First-principles data

When half-Heusler NiHoSb is calculated with r2SCAN0, the formation energy is -1.11 eV/atom.